First-principles data

Compound, Space group, Method, Remark, Energy above competing phases [meV/atom]
Sc4Ir7As6, "Im-3m, #229", DFT-r2SCAN, with spin-orbit coupling, 60